First-principles data

When the gas-phase dissociation SeMe(vinyl) → Se(vinyl) + CH3 is calculated with PBE0-D3(BJ)//ωB97X-D3(BJ) (remark: not checked against measurements), the energy required to break the bond at T = 0 K is 2.57 eV.